DFT results

Sr2TiSnO6 (space group C2/m, No. 12), negative charge carriers (e⁻) | HSE06 + SOC | (S²σ/τ)_max at T = 600 K: 24 ×10¹⁰ W/(m K² s) | (S²σ/τ)_max at T = 900 K: 31 ×10¹⁰ W/(m K² s)
theta-alumina, negative charge carriers (e⁻) | r²SCAN + SOC | (S²σ/τ)_max at T = 300 K: 2.6 ×10¹⁰ W/(m K² s) | (S²σ/τ)_max at T = 600 K: 7.2 ×10¹⁰ W/(m K² s) | (S²σ/τ)_max at T = 900 K: 13 ×10¹⁰ W/(m K² s)
BiSnBS4 (space group P21), holes | HSE06 + SOC | (S²σ/τ)_max at T = 300 K: 7.1 ×10¹⁰ W/(m K² s) | (S²σ/τ)_max at T = 600 K: 14 ×10¹⁰ W/(m K² s) | (S²σ/τ)_max at T = 900 K: 21 ×10¹⁰ W/(m K² s)
SrTi(PO4)2 (space group C2/c, No. 15), hole carriers | HSE06 + SOC | (S²σ/τ)_max at T = 300 K: 19 ×10¹⁰ W/(m K² s) | (S²σ/τ)_max at T = 600 K: 29 ×10¹⁰ W/(m K² s) | (S²σ/τ)_max at T = 900 K: 30 ×10¹⁰ W/(m K² s)
BaSrGaGeN (space group P21/m, No. 11), negative charge carriers (e⁻) | HSE06 + SOC | (S²σ/τ)_max at T = 300 K: 7.6 ×10¹⁰ W/(m K² s) | (S²σ/τ)_max at T = 600 K: 20 ×10¹⁰ W/(m K² s) | (S²σ/τ)_max at T = 900 K: 33 ×10¹⁰ W/(m K² s)
Ba2La2ZnW2O12 (space group R-3, No. 148), hole carriers | HSE06 + SOC | (S²σ/τ)_max at T = 300 K: 13 ×10¹⁰ W/(m K² s) | (S²σ/τ)_max at T = 600 K: 16 ×10¹⁰ W/(m K² s) | (S²σ/τ)_max at T = 900 K: 16 ×10¹⁰ W/(m K² s)
lanthanum oxyorthosilicate (La2SiO5) (space group P21/c, No. 14), hole carriers | HSE06 + SOC | (S²σ/τ)_max at T = 300 K: 4.7 ×10¹⁰ W/(m K² s) | (S²σ/τ)_max at T = 600 K: 6.8 ×10¹⁰ W/(m K² s) | (S²σ/τ)_max at T = 900 K: 7.5 ×10¹⁰ W/(m K² s)
IrBiAs (space group P21/c), holes | r²SCAN + SOC (remark: The undoped crystal's own electrons and holes change the coefficient by 10 μV/K or more up to 10¹⁸ per cm³ at 300 K, up to 10²⁰ at 600 K and up to 10²⁰ at 900 K, and the second set's often at heavier doping and lower temperature too. Those values hang on the gap, and on giving electrons and holes the same relaxation time. r2SCAN usually makes a gap too narrow. HSE06 gives these bands a gap of 0.35 eV) | (S²σ/τ)_max at T = 300 K: 12 ×10¹⁰ W/(m K² s) | (S²σ/τ)_max at T = 600 K: 35 ×10¹⁰ W/(m K² s) | (S²σ/τ)_max at T = 900 K: 54 ×10¹⁰ W/(m K² s)
InSbSe (space group Pm, No. 6), hole carriers | r²SCAN + SOC (remark: The undoped crystal's own electrons and holes change the coefficient by 10 μV/K or more up to 10¹⁸ per cm³ at 900 K, and the second set's often at heavier doping and lower temperature too. Those values hang on the gap, and on giving electrons and holes the same relaxation time. r2SCAN usually makes a gap too narrow. HSE06 gives these bands a gap of 1.30 eV) | (S²σ/τ)_max at T = 300 K: 5.2 ×10¹⁰ W/(m K² s) | (S²σ/τ)_max at T = 600 K: 14 ×10¹⁰ W/(m K² s) | (S²σ/τ)_max at T = 900 K: 22 ×10¹⁰ W/(m K² s)
LaAg2BiO2Se2 (space group P4mm, No. 99), hole carriers | r²SCAN + SOC (remark: The undoped crystal's own electrons and holes change the coefficient by 10 μV/K or more up to 10¹⁸ per cm³ at 600 K and up to 10²⁰ at 900 K, and the second set's often at heavier doping and lower temperature too. Those values, of which some even have their sign reversed, hang on the gap, and on giving electrons and holes the same relaxation time. r2SCAN usually makes a gap too narrow. HSE06 gives these bands a gap of 0.92 eV) | (S²σ/τ)_max at T = 300 K: 25 ×10¹⁰ W/(m K² s) | (S²σ/τ)_max at T = 600 K: 41 ×10¹⁰ W/(m K² s) | (S²σ/τ)_max at T = 900 K: 49 ×10¹⁰ W/(m K² s)
zinc tantalate (ZnTa2O6) (space group C2/m, No. 12), negative charge carriers (e⁻) | r²SCAN + SOC | (S²σ/τ)_max at T = 300 K: 33 ×10¹⁰ W/(m K² s) | (S²σ/τ)_max at T = 600 K: 49 ×10¹⁰ W/(m K² s) | (S²σ/τ)_max at T = 900 K: 51 ×10¹⁰ W/(m K² s)
Ca2Ga2SiO6(OH)2 (space group I-42m), holes | r²SCAN + SOC (remark: The holes are so heavy that they may hop rather than move in bands, which the calculation assumes) | (S²σ/τ)_max at T = 300 K: 7.0 ×10¹⁰ W/(m K² s) | (S²σ/τ)_max at T = 600 K: 5.5 ×10¹⁰ W/(m K² s) | (S²σ/τ)_max at T = 900 K: 4.8 ×10¹⁰ W/(m K² s)
dysprosium aluminum borate (DyAl3(BO3)4) (space group R32, No. 155), hole carriers | HSE06 (remark: The holes are so heavy that they may hop rather than move in bands, which the calculation assumes) | (S²σ/τ)_max at T = 300 K: 3.8 ×10¹⁰ W/(m K² s) | (S²σ/τ)_max at T = 600 K: 6.9 ×10¹⁰ W/(m K² s) | (S²σ/τ)_max at T = 900 K: 11 ×10¹⁰ W/(m K² s)
BaMgSiS4 (space group P21/m, No. 11), negative charge carriers (e⁻) | HSE06 + SOC | (S²σ/τ)_max at T = 300 K: 14 ×10¹⁰ W/(m K² s) | (S²σ/τ)_max at T = 600 K: 28 ×10¹⁰ W/(m K² s) | (S²σ/τ)_max at T = 900 K: 39 ×10¹⁰ W/(m K² s)
LiCaN (space group Pnma, No. 62), negative charge carriers (e⁻) | r²SCAN + SOC | peak thermoelectric power factor per relaxation time at 900 K for a thermopower magnitude of 100 μV/K or more: 12 ×10¹⁰ W/(m K² s)
Na2CS3 (space group C2/c), holes | HSE06 + SOC | (S²σ/τ)_max at T = 300 K: 15 ×10¹⁰ W/(m K² s) | (S²σ/τ)_max at T = 600 K: 25 ×10¹⁰ W/(m K² s) | (S²σ/τ)_max at T = 900 K: 32 ×10¹⁰ W/(m K² s)
ZnInAlTe3Se (space group P1, No. 1), negative charge carriers (e⁻) | HSE06 + SOC | (S²σ/τ)_max at T = 300 K: 7.6 ×10¹⁰ W/(m K² s) | (S²σ/τ)_max at T = 600 K: 23 ×10¹⁰ W/(m K² s) | (S²σ/τ)_max at T = 900 K: 39 ×10¹⁰ W/(m K² s)
γ-gallium selenide, negative charge carriers (e⁻) | r²SCAN + SOC | (S²σ/τ)_max at T = 300 K: 22 ×10¹⁰ W/(m K² s) | (S²σ/τ)_max at T = 600 K: 57 ×10¹⁰ W/(m K² s) | (S²σ/τ)_max at T = 900 K: 93 ×10¹⁰ W/(m K² s)
Sr2BiScO6 (space group P21/c, No. 14), negative charge carriers (e⁻) | HSE06 + SOC | (S²σ/τ)_max at T = 300 K: 9.2 ×10¹⁰ W/(m K² s) | (S²σ/τ)_max at T = 600 K: 28 ×10¹⁰ W/(m K² s) | (S²σ/τ)_max at T = 900 K: 48 ×10¹⁰ W/(m K² s)
Ca4BiNTe (space group Cmcm, No. 63), hole carriers | r²SCAN + SOC (remark: The undoped crystal's own electrons and holes change the coefficient by 10 μV/K or more up to 10¹⁸ per cm³ at 900 K, and the second set's often at heavier doping and lower temperature too. Those values hang on the gap, and on giving electrons and holes the same relaxation time. r2SCAN usually makes a gap too narrow. HSE06 gives these bands a gap of 0.87 eV) | (S²σ/τ)_max at T = 300 K: 3.0 ×10¹⁰ W/(m K² s) | (S²σ/τ)_max at T = 600 K: 9.6 ×10¹⁰ W/(m K² s) | (S²σ/τ)_max at T = 900 K: 17 ×10¹⁰ W/(m K² s)
ordered CdTe0.25S0.75 (space group R3m, No. 160), hole carriers | r²SCAN + SOC (remark: The undoped crystal's own electrons and holes change the coefficient by 10 μV/K or more up to 10¹⁹ per cm³ at 300 K, up to 10¹⁹ at 600 K and up to 10²⁰ at 900 K, and the second set's often at heavier doping and lower temperature too. Those values, of which some even have their sign reversed, hang on the gap, and on giving electrons and holes the same relaxation time. r2SCAN usually makes a gap too narrow. HSE06 gives these bands a gap of 0.37 eV) | peak thermoelectric power factor per relaxation time at 900 K for a thermopower magnitude of 100 μV/K or more: 5.9 ×10¹⁰ W/(m K² s)
double perovskite tricalcium tungstate, hole carriers | HSE06 + SOC (remark: The holes are so heavy that they may hop rather than move in bands, which the calculation assumes) | (S²σ/τ)_max at T = 300 K: 17 ×10¹⁰ W/(m K² s) | (S²σ/τ)_max at T = 600 K: 19 ×10¹⁰ W/(m K² s) | (S²σ/τ)_max at T = 900 K: 18 ×10¹⁰ W/(m K² s)
Sr2P2TeO9 (space group P-1, No. 2), negative charge carriers (e⁻) | r²SCAN + SOC | (S²σ/τ)_max at T = 300 K: 6.9 ×10¹⁰ W/(m K² s) | (S²σ/τ)_max at T = 600 K: 12 ×10¹⁰ W/(m K² s) | (S²σ/τ)_max at T = 900 K: 15 ×10¹⁰ W/(m K² s)
BeCdSn2As4 (space group I-42m, No. 121), negative charge carriers (e⁻) | HSE06 + SOC | (S²σ/τ)_max at T = 300 K: 4.3 ×10¹⁰ W/(m K² s) | (S²σ/τ)_max at T = 600 K: 12 ×10¹⁰ W/(m K² s) | (S²σ/τ)_max at T = 900 K: 23 ×10¹⁰ W/(m K² s)